DFT results

We ran r²SCAN on Sc3Co7Ni2 [R-3m] and found that its formation energy per atom is -0.23 eV/atom.
We ran r²SCAN on K₂DyNpO₆ [Fm3̄m] and found that its formation energy per atom is -2.88 eV/atom.
When YZrPt [Pnma] is calculated with r²SCAN, the formation energy per atom is -0.97 eV/atom.
We ran r²SCAN on MnPdP [P6̄2m] and found that its formation energy per atom is -0.49 eV/atom.
We ran r²SCAN on InSn₃ [Immm] and found that its formation energy per atom is 0.09 eV/atom.
When BaMo₆Te₆ [P6̄] is calculated with r2SCAN+rVV10, the formation energy per atom is -0.56 eV/atom.
When Li₂SrPuCl₈ [P1̄] is calculated with r2SCAN+U, the formation energy per atom is -2.19 eV/atom.
We ran r²SCAN on Ti₂NbZn [P4/mmm] and found that its formation energy per atom is -0.11 eV/atom.
We ran r²SCAN on YMnNiC2 [I-4m2] and found that its formation energy per atom is -0.12 eV/atom.
We ran r²SCAN on Sr₂PtSn₃ [Fmmm] and found that its formation energy per atom is -0.75 eV/atom.
We ran r²SCAN on LaNbPt₂Sn₂ [Pmn2₁] and found that its formation energy per atom is -0.87 eV/atom.
When MgAg₄Au₄ [I4/mmm] is calculated with r²SCAN, the formation energy per atom is -0.16 eV/atom.
We ran r²SCAN on Ti3Co2Ag [P4/mmm] and found that its formation energy per atom is -0.22 eV/atom.
When CsGdZnO₃ [Cmcm] is calculated with r²SCAN, the formation energy per atom is -2.40 eV/atom.
We ran r²SCAN on Sr₂IO₅ [C2] and found that its formation energy per atom is -1.81 eV/atom.
When Pd₅Ge [C2/m] is calculated with r²SCAN, the formation energy per atom is -0.27 eV/atom.